compound  case  functional  remark  initial-state contribution to the O 1s binding energy shift from the average over O atoms in the defect-free film [eV]  initial-state chemical shift of the O 1s XPS binding energy from the same atom's defect-free value [eV]
amorphous oxide with a metal composition of In:Ga:Zn = 1:1:4  O atom (bonded to 2 In and 1 Zn; 2.79 Å from the defect) at interstitial H (charge -1; as a hydroxyl; nearest metals Zn at 2.5 Å, Zn at 2.6 Å, In at 2.7 Å, In at 2.8 Å and Zn at 2.9 Å)  r2SCAN  not checked against measurements; a learned potential made the glass; it may ionize in a larger cell; metals trap two of the electrons, and in HSE06 such forms are almost never as stable as charge +1; without the cell's charged background, about 0.2 eV higher per unit of positive charge; with the core hole its sign may differ  -0.50  -0.08